LiC2O2 (C2/m, #12) ((010)-plane biaxial strain: +2%) was studied in DFT-PBEsol, where its elastic strain energy equals 2.568 meV/atom and its mean in-plane normal stress in the tension-positive convention equals 1.803 GPa.